According to r²SCAN, MnAu8Ga2 (P-1) has a mean Bader basin volume (Mn) of 11.7 Å³, a mean Bader basin volume (Au) of 19.7 Å³ and a mean Bader basin volume (Ga) of 11.9 Å³.